First-principles data

* BaAg6Se4 (P-6m2): DFT-r2SCAN mean Bader basin volume V_Bader of Ag 19.6 Å^3, mean Bader basin volume V_Bader of Ba 25.7 Å^3, mean Bader basin volume V_Bader of Se 25.4 Å^3
* LaFeO3 perovskite (Pnma): r²SCAN+U mean Bader basin volume V_Bader of La 17.5 Å^3, mean Bader basin volume V_Bader of Fe 7.3 Å^3, mean Bader basin volume V_Bader of O 12.1 Å^3
* Ti3Al5 (I4/mmm): DFT-r2SCAN mean Bader basin volume V_Bader of Ti 12.6 Å^3, mean Bader basin volume V_Bader of Al 17.7 Å^3
* TaPd6In (P4/mmm): DFT-r2SCAN mean Bader basin volume V_Bader of Ta 12.8 Å^3, mean Bader basin volume V_Bader of Pd 16.1 Å^3, mean Bader basin volume V_Bader of In 15.0 Å^3
* Mg2PdZn3 (R-3m): DFT-r2SCAN mean Bader basin volume V_Bader of Mg 6.5 Å^3, mean Bader basin volume V_Bader of Pd 26.4 Å^3, mean Bader basin volume V_Bader of Zn 18.7 Å^3
* ScMgZr2C (P4/mmm): DFT-r2SCAN mean Bader basin volume V_Bader of Sc 13.1 Å^3, mean Bader basin volume V_Bader of Mg 9.9 Å^3, mean Bader basin volume V_Bader of Zr 27.8 Å^3, mean Bader basin volume V_Bader of C 18.4 Å^3
* CsKZnI4 (P2_1/m): r²SCAN+rVV10 mean Bader basin volume V_Bader of Cs 41.7 Å^3, mean Bader basin volume V_Bader of K 23.2 Å^3, mean Bader basin volume V_Bader of Zn 15.0 Å^3, mean Bader basin volume V_Bader of I 53.9 Å^3
* CsNa2Pb2Br7 (I4/mmm): r²SCAN+rVV10 mean Bader basin volume V_Bader of Cs 44.7 Å^3, mean Bader basin volume V_Bader of Na 9.7 Å^3, mean Bader basin volume V_Bader of Pb 24.2 Å^3, mean Bader basin volume V_Bader of Br 42.2 Å^3
* NbVW (P4/nmm): DFT-r2SCAN mean Bader basin volume V_Bader of Nb 15.5 Å^3, mean Bader basin volume V_Bader of V 11.7 Å^3, mean Bader basin volume V_Bader of W 19.8 Å^3
* In2TiTa2Se6 (C2/m): r²SCAN+rVV10 mean Bader basin volume V_Bader of In 30.5 Å^3, mean Bader basin volume V_Bader of Ti 9.8 Å^3, mean Bader basin volume V_Bader of Ta 14.1 Å^3, mean Bader basin volume V_Bader of Se 28.4 Å^3
* Li2B12H12 (P2_1/c): DFT-r2SCAN mean Bader basin volume V_Bader of Li 3.8 Å^3, mean Bader basin volume V_Bader of B 6.7 Å^3, mean Bader basin volume V_Bader of H 11.2 Å^3
* Ca8Fe3N8 (C2/m): DFT-r2SCAN mean Bader basin volume V_Bader of Ca 13.2 Å^3, mean Bader basin volume V_Bader of Fe 18.3 Å^3, mean Bader basin volume V_Bader of N 17.5 Å^3
* CaMo2Ge2C (P4/mmm): DFT-r2SCAN mean Bader basin volume V_Bader of Ca 13.4 Å^3, mean Bader basin volume V_Bader of Mo 15.4 Å^3, mean Bader basin volume V_Bader of Ge 21.5 Å^3, mean Bader basin volume V_Bader of C 12.2 Å^3
* C6H14Cl2FeNO5 (P-1): r²SCAN+rVV10 mean Bader basin volume V_Bader of N 8.9 Å^3, mean Bader basin volume V_Bader of H 5.4 Å^3, mean Bader basin volume V_Bader of Fe 8.5 Å^3, mean Bader basin volume V_Bader of C 7.9 Å^3, mean Bader basin volume V_Bader of O 16.3 Å^3, mean Bader basin volume V_Bader of Cl 32.8 Å^3
* InS (P6_3/mmc): r²SCAN+rVV10 mean Bader basin volume V_Bader of In 22.8 Å^3, mean Bader basin volume V_Bader of S 29.7 Å^3
* U4Tc7Si6 (Im-3m): DFT-r2SCAN mean Bader basin volume V_Bader of U 18.2 Å^3, mean Bader basin volume V_Bader of Tc 16.2 Å^3, mean Bader basin volume V_Bader of Si 14.9 Å^3